{"formula": "orthorhombic lead(IV) sulfide", "sg": "Pnnm", "case": "lattice fixed to that of PbSe2", "xc": "LC-ωPBE", "calculated band gap E_g [eV]": 6.0}
{"formula": "monoclinic Ni4AgSb", "sg": "C2/m", "xc": "AM05", "average DOS within approximately ±0.2 eV of the Fermi level [states/eV per atom]": 0.865}